With LDA, we obtain for Pca2₁ ZrO2 with 6.25% Tb on cation sites, compensated by vacancies on 1.56% of O sites (fully relaxed Zr30Tb2O63 supercell, one special quasi-random structure) a mean static relative permittivity at constant strain of 26.8, an ε_11^S (static, a = long axis) of 21.2, an ε_b at fixed strain (static) of 26.7 and an ε_33^S (static, polar axis c) of 32.4.
With r2SCAN+rVV10, we obtain for one W atom on a substrate-free GaSe single layer with an isolated Se vacancy in the uppermost Se plane (at the preferred binding site) a h above the central plane of the sheet of 0.13 Å, a Bader charge on the W atom of 0.15 e, a μ_W (Hirshfeld) of 1.22 μ_B, a total magnetic moment of 2 μ_B, a nearest-neighbor W–Ga distance of 2.47 Å and a nearest-neighbor W–Se distance of 2.76 Å.
With transition-state theory on optB88-vdW//r2SCAN+rVV10, we obtain for the reaction [C6H4N3]* + MoCl5 → Cl* + [C6H4N3]MoCl4 at a full inhibitor layer of benzotriazole (bound by benzotriazole + NH2* → C6H4N3* + NH3; 3.4 per nm²) on a-Si3N4 with an areal density of 4.3 per nm² for NH2 and 4.3 per nm² for NH (1.16 nm² surface unit cell, gas-phase pressure of 10 Pa) (remark: not checked against measurements; from a constrained structure, not a true saddle; its edge-sharing tetrahedra may be unusually reactive; one patch of a glass that a learned potential made; the slab has a lower form; with estimated vibrations) a log10 of the net rate per site in s⁻¹ at 250 °C, for this reaction in the absence of competing ones of -5.6, a log10 of the net rate per site in s⁻¹ at 400 °C, for this reaction in the absence of competing ones of -4.8 and a log10 of the net rate per site in s⁻¹ at 550 °C, for this reaction in the absence of competing ones of -4.3.
With r2SCAN+rVV10, we obtain for wz-AlN with a cation-site Gd concentration of 16.7% ((0001) film, equibiaxial strain 0%, one SQS realization, cell contents Al40Gd8N48) (remark: not checked against measurements) a c-axis longitudinal speed of sound under open-circuit conditions of 8.50 km s⁻¹.
With r2SCAN with a full core hole, we obtain for a hydroxyl's O at interstitial H (charge +1) in amorphous InGaZnO4 of low density (4.75 g/cm³) (remark: such values missed their lab check; a learned potential made the glass; some sites include a lasting rearrangement of the glass) a mean O K-edge onset energy of the 6 sites coordinated by 1 In and 2 Zn (at a cross section of 0.25 Mb, 1 eV broadening, aligned to the experimental ZnO peak) of 533.39 eV, an O K-edge XAS centroid (528–548 eV, 1 eV broadening, calibrated to the measured ZnO peak, averaged over 16 sites) of 539.15 eV, an O K-edge absorption centroid (528–548 eV, 1 eV broadening, calibrated to the measured ZnO peak, minimum over 16 sites) of 538.65 eV, an O K-edge absorption centroid (528–548 eV, 1 eV broadening, calibrated to the measured ZnO peak, maximum over 16 sites) of 539.60 eV, an O K-edge centroid scatter (1σ, 16 sites) of 0.31 eV and a normalized first moment of the O K-edge absorption spectrum over 528–548 eV (1 eV broadening, calibrated to the measured ZnO peak, 3-site average for O bound to 2 In) of 539.04 eV.
With HSE06, we obtain for substitutional N on the O site in rutile SnO2 (P42/mnm, no. 136) (charge 0, spin 1/2, about C2v symmetry, nucleus: O with 3 Sn at 2.04 to 2.08 Å, 2.66 Å from the atom with the most spin) a ¹⁷O A_iso of 5.76 MHz, an A_dip(¹⁷O) (A∥ = A_iso + 2A_dip) of -1.15 MHz, a nuclear quadrupole coupling constant of ¹⁷O of 6.27 MHz, an asymmetry parameter of the electric-field-gradient (EFG) tensor of 0.06, a Voronoi spin population of the atom of 0.000 electrons and a s-projected spin magnetization within the atom's PAW sphere of -0.001 electrons.
Calculations on the reaction SiHBr2* → SiBr2* + H* on Si-terminated C54-TiSi2(111) with harmonic transition-state theory on optB88-vdW//rev-vdW-DF2 (remark: the same calculation in rev-vdW-DF2 missed its lab check on barriers) yield a 200 °C forward rate constant, log10(k/s⁻¹) of 10.1, a 300 °C forward rate constant, log10(k/s⁻¹) of 10.5, a 400 °C forward rate constant, log10(k/s⁻¹) of 10.9 and a log10 k_b (s⁻¹ per site, unit coverages) at 300 °C of 9.9.
With HSE06-D3(BJ)//r2SCAN+rVV10, we obtain for CoO (100) surface, no adsorbates (1.42 nm² surface cell) a valence band maximum of the slab relative to vacuum of -5.07 eV and a vacuum-aligned CBM energy of the slab of -1.96 eV.
Calculations on Ca5Au4 (P21/c) (r2SCAN structure, axes c < a < b) with r²SCAN yield an average Fermi velocity of 4.33 ×10⁵ m/s.
Calculations on Cr on Pt's site in free-standing monolayer 1T-PtSe2 with r2SCAN+rVV10 (remark: such values missed their lab check) yield a (+1/0) level relative to the valence band maximum of -0.20 eV, a (+1/0) level's depth below the conduction band minimum of 1.77 eV, an absolute (+1/0) transition level (vacuum level = 0) of -6.15 eV, a (0/-1) level relative to the valence band maximum of 0.59 eV, a (0/-1) level's depth below the conduction band minimum of 0.98 eV and an absolute (0/-1) transition level (vacuum level = 0) of -5.36 eV.
Calculations on dissociation of adsorbed SiBr2Cl2 into SiBr2Cl* and Cl* on Si-terminated Mo5Si3(110) with harmonic transition-state theory on optB88-vdW//rev-vdW-DF2 (remark: the same calculation in rev-vdW-DF2 missed its lab check on barriers) yield a 200 °C forward rate constant, log10(k/s⁻¹) of 7.1, a 300 °C forward rate constant, log10(k/s⁻¹) of 8.0, a 400 °C forward rate constant, log10(k/s⁻¹) of 8.7, a log10 k_b (s⁻¹ per site, unit coverages) at 300 °C of -5.6 and a log10 of the fraction of gas-phase collisions with the surface that lead to reaction at 300 °C of -4.1.
With rev-vdW-DF2, we obtain for CH3CH2CH2(ads) → CH3CHCH2(ads) + H(ads) on TiN(100) with mixed N/Ti termination (remark: this method missed its lab check) an E_TS − E_IS, with the adsorbed reactant as initial state of 1.07 eV.